CrNiP (P6̄2m), substitutional S impurity at the P site (9-fold site), 1 out of 9 | HSE06 (remark: doubtful: it includes the strain energy of another functional's geometry) | energy of substitution 0.78 eV
Mn₂B (I4/mcm), substitutional S impurity at the B site, 1 out of 8 | r2SCAN | energy of substitution 1.95 eV
Cd2SeTe (Cm), Zn substituting for Cd (site 3 of 4), 1 in 16 | HSE06 | energy of substitution 0.00 eV
CaAl2O4 (P21/m), Sn substituting for Al (site 1 of 2), 1 in 8 | r2SCAN | energy of substitution 6.75 eV
thortveitite-type Ca₂As₂O₇ (C2/m), substitutional Ge impurity at the As site, 1 out of 6 | PET-OMat-S (machine-learned potential) | energy of substitution 0.70 eV
Hf₅Ge₃ (P6₃/mcm), substitutional Mg impurity at the Hf site (15-fold site), 1 out of 20 | r2SCAN | energy of substitution 1.09 eV
Ni₄CuIn (F4̄3m), substitutional Zn impurity at the Ni site, 1 out of 16 | vdW-DF (remark: not the ground state; doubtful: it includes the strain energy of another functional's geometry) | energy of substitution -0.40 eV
ScVAu₄ (P4/mmm), substitutional Ni impurity at the Au site (next to 5 Au, 4 Sc and 1 V), 1 out of 16 | PBEsol | energy of substitution 0.53 eV
PtS (P42/m), Ca substituting for Pt (site 1 of 3), 1 in 16 | HSE06 (remark: doubtful: it includes the strain energy of another functional's geometry) | energy of substitution -1.45 eV
Y5InGa2 (Fmmm), Tl substituting for In, 1 in 4 | r2SCAN+SOC | energy of substitution 0.07 eV
Pd₃Al (P4/mbm), substitutional Si impurity at the Al site, 1 out of 8 | HSE06 (remark: doubtful: it includes the strain energy of another functional's geometry) | energy of substitution 0.47 eV
MgSc₂TaN₄ (P2/m), substitutional W impurity at the Ta site, 1 out of 4 | PET-MAD-S 1.6 (machine-learned potential) | energy of substitution 2.35 eV
YSc₂Al (P4mm), substitutional Sn impurity at the Al site, 1 out of 8 | r2SCAN+rVV10 | energy of substitution -0.55 eV
La5Si3O (Fmmm), F substituting for O, 1 in 4 | r2SCAN | energy of substitution 0.22 eV
Sc₄RuPd₃ (P4/mmm), substitutional Ni impurity at the Ru site, 1 out of 4 | PBEsol | energy of substitution 0.44 eV
monoclinic CaC₂-III, substitutional Ge impurity at the C site (4-fold site), 1 out of 48 | GAM (remark: doubtful: it includes the strain energy of another functional's geometry) | energy of substitution 2.46 eV
Fe₅Co₂Ni (R3m), substitutional Mn impurity at the Fe site (site 2 of 5), 1 out of 20 | r2SCAN+rVV10 (remark: doubtful: it includes the strain energy of another functional's geometry) | energy of substitution -0.12 eV
Bi₃Se₄ (R3̄m), substitutional S impurity at the Se site (6-fold site), 1 out of 16 | r2SCAN+D3(BJ) | energy of substitution -0.08 eV
Zr₂BiAs (P6₃/mmc), substitutional Sb impurity at the Bi site, 1 out of 8 | PBEsol | energy of substitution -0.60 eV
Ta2PdSe6 (C2/m), As substituting for Se (site 3 of 3), 1 in 30 | r2SCAN+D3(BJ)-ATM | energy of substitution 1.43 eV
Ga₂B₄As₃Sb₃ (P3m1), substitutional Si impurity at the B site (site 3 of 4), 1 out of 12 | LDA (remark: doubtful: it includes the strain energy of another functional's geometry) | energy of substitution 0.95 eV
MgLaAg₂ (P6₃/mmc), substitutional In impurity at the Ag site, 1 out of 16 | mBEEF (remark: doubtful: it includes the strain energy of another functional's geometry) | energy of substitution -0.28 eV
MoReSn₂S₈ (P1), substitutional Ge impurity at the Sn site (site 1 of 2), 1 out of 6 | r2SCAN (remark: doubtful: it includes the strain energy of another functional's geometry) | energy of substitution 0.48 eV
Zn₂SiO₄-V, substitutional Mg impurity at the Zn site (site 3 of 3), 1 out of 8 | SevenNet-0 (machine-learned potential) | energy of substitution -2.93 eV
ordered Hf₁.₅Zr₁.₅CN₂ (P3m1), substitutional O impurity at the C site (next to 6 Zr), 1 out of 6 | r2SCAN | energy of substitution -3.38 eV
ordered Hg₀.₅Zn₀.₅S₀.₇₅Te₀.₂₅ (Pm), substitutional P impurity at the S site (site 3 of 6), 1 out of 12 | PBEsol (remark: doubtful) | energy of substitution 0.91 eV
CaTiSb2 (R-3m), Nb substituting for Ti, 1 in 7 | r2SCAN+SOC (remark: doubtful: it includes the strain energy of another functional's geometry) | energy of substitution 1.12 eV
Cs2Tl3Br5 (C2/m), Pb substituting for Tl (6-fold site), 1 in 9 | PET-OMat-S (machine-learned potential) (remark: doubtful: it relaxed to a cell whose proportions differ from the given one's by over 8%) | energy of substitution 0.88 eV
Pt2S2SeTe (Cm), Cr substituting for Pt (next to 1 S, 2 Se and 3 Te), 1 in 12 | r2SCAN+rVV10 | energy of substitution -0.38 eV
TiV₃C₂P₂ (P3m1), substitutional As impurity at the P site (next to 3 Ti and 3 V), 1 out of 8 | HSE06 | energy of substitution 0.66 eV
Zr₂WTi₂C₅ (R3m), substitutional Ta impurity at the Zr site (site 1 of 2), 1 out of 8 | PBEsol | energy of substitution -0.09 eV
geikielite (MgTiO₃), substitutional Ga impurity at the Mg site, 1 out of 8 | r2SCAN | energy of substitution 3.59 eV